Computed values

According to r2SCAN+rVV10, C₈H₃BrO₄Zn in P2₁/c, No. 14 has a V_zz(Zn) of 3.59 ×10²¹ V/m², an electric field gradient asymmetry η at the zinc nucleus of 0.61, an abs(C_Q) for Zn of 10.6 MHz, a maximum zinc nuclear quadrupole resonance (NQR) frequency of 2.99 MHz, a V_zz(Br) of 76.3 ×10²¹ V/m² and an electric field gradient asymmetry η at the bromine nucleus of 0.17.

At the DFT (r2SCAN) level, Ca3Mg3InGa2 in P-62m shows a V_zz(Ca) of -1.13 ×10²¹ V/m², an electric field gradient asymmetry η at the calcium nucleus of 0.99, an abs(C_Q) for Ca of 1.12 MHz, a maximum calcium nuclear quadrupole resonance (NQR) frequency of 0.214 MHz, a V_zz(Mg) of 0.65 ×10²¹ V/m² and an electric field gradient asymmetry η at the magnesium nucleus of 0.25.

According to DFT (r2SCAN), SrCaLaBiO₆ in P-4n2, No. 118 has a V_zz(Bi) of -4.98 ×10²¹ V/m², an electric field gradient asymmetry η at the bismuth nucleus of 0.00, an abs(C_Q) for Bi of 50.8 MHz and a maximum bismuth nuclear quadrupole resonance (NQR) frequency of 8.46 MHz.

At the DFT (r2SCAN) level, Mg2Sn in Pnma shows a V_zz(Sn) of 4.05 ×10²¹ V/m² and an electric field gradient asymmetry η at the tin nucleus of 0.91.

According to r2SCAN+rVV10, Ag₆PaCl₁₂ in R-3, No. 148 has a V_zz(Ag) of -3.52 ×10²¹ V/m² and an electric field gradient asymmetry η at the silver nucleus of 0.52.

At the DFT (r2SCAN) level, Sc4RuZnGa2 in R-3m shows a V_zz(Ru) of 1.71 ×10²¹ V/m², an electric field gradient asymmetry η at the ruthenium nucleus of 0.00, an abs(C_Q) for Ru of 19.0 MHz, a maximum ruthenium nuclear quadrupole resonance (NQR) frequency of 5.70 MHz, a V_zz(Zn) of -1.60 ×10²¹ V/m² and an electric field gradient asymmetry η at the zinc nucleus of 0.00.

According to DFT (r2SCAN), Sc₄RhPt₂Zn in R-3m, No. 166 has a V_zz(Zn) of -0.03 ×10²¹ V/m².

According to r2SCAN+U, GdCo2CmO6 in Pmc21 has a V_zz(Gd) of -13.1 ×10²¹ V/m², an electric field gradient asymmetry η at the gadolinium nucleus of 0.26, an abs(C_Q) for Gd of 402 MHz, a maximum gadolinium nuclear quadrupole resonance (NQR) frequency of 203 MHz, a V_zz(Co) of 2.16 ×10²¹ V/m² and an electric field gradient asymmetry η at the cobalt nucleus of 0.71.

At the r2SCAN+rVV10 level, TlCaInSe₃ in Cmcm, No. 63 shows a V_zz(In) of -11.4 ×10²¹ V/m², an electric field gradient asymmetry η at the indium nucleus of 0.35, an abs(C_Q) for In of 212 MHz and a maximum indium nuclear quadrupole resonance (NQR) frequency of 35.0 MHz.

At the DFT (r2SCAN) level, Tb3Cu4Si4 in Immm shows a V_zz(Cu) of -2.04 ×10²¹ V/m², an electric field gradient asymmetry η at the copper nucleus of 0.64, an abs(C_Q) for Cu of 10.8 MHz and a maximum copper nuclear quadrupole resonance (NQR) frequency of 5.78 MHz.

According to DFT (r2SCAN), ZrCuSiP in P4/nmm, No. 129 has a V_zz(Zr) of 2.29 ×10²¹ V/m², an electric field gradient asymmetry η at the zirconium nucleus of 0.00, an abs(C_Q) for Zr of 9.75 MHz, a maximum zirconium nuclear quadrupole resonance (NQR) frequency of 2.92 MHz, a V_zz(Cu) of 1.40 ×10²¹ V/m² and an electric field gradient asymmetry η at the copper nucleus of 0.00.

According to r2SCAN+U, Li5FeO4 in Pbca has a V_zz(Fe) of -5.31 ×10²¹ V/m² and an electric field gradient asymmetry η at the iron nucleus of 0.37.

At the DFT (r2SCAN) level, La₂Au₄Ga₃Bi in P-4m2, No. 115 shows a V_zz(La) of 5.44 ×10²¹ V/m², an electric field gradient asymmetry η at the lanthanum nucleus of 0.72, an abs(C_Q) for La of 27.1 MHz, a maximum lanthanum nuclear quadrupole resonance (NQR) frequency of 5.49 MHz, a V_zz(Bi) of -24.1 ×10²¹ V/m² and an electric field gradient asymmetry η at the bismuth nucleus of 0.00.

At the r2SCAN+rVV10 level, Tl₆SeI₂Br₂ in C2/m, No. 12 shows a V_zz(Se) of 9.18 ×10²¹ V/m², an electric field gradient asymmetry η at the selenium nucleus of 0.41, a V_zz(I) of -6.51 ×10²¹ V/m², an electric field gradient asymmetry η at the iodine nucleus of 0.49, an abs(C_Q) for I of 108 MHz and a maximum iodine nuclear quadrupole resonance (NQR) frequency of 31.2 MHz.

According to r2SCAN+U, AcAlPuO₆ in P312, No. 149 has a V_zz(Al) of -0.25 ×10²¹ V/m², an electric field gradient asymmetry η at the aluminum nucleus of 0.00, an abs(C_Q) for Al of 0.874 MHz, a maximum aluminum nuclear quadrupole resonance (NQR) frequency of 0.262 MHz, a V_zz(Ac) of -28.3 ×10²¹ V/m² and an electric field gradient asymmetry η at the actinium nucleus of 0.00.

According to DFT (r2SCAN), SrPdAuAl2 in P4/nmm has a V_zz(Sr) of 1.68 ×10²¹ V/m², an electric field gradient asymmetry η at the strontium nucleus of 0.00, an abs(C_Q) for Sr of 12.4 MHz, a maximum strontium nuclear quadrupole resonance (NQR) frequency of 2.07 MHz, a V_zz(Pd) of -0.54 ×10²¹ V/m² and an electric field gradient asymmetry η at the palladium nucleus of 0.00.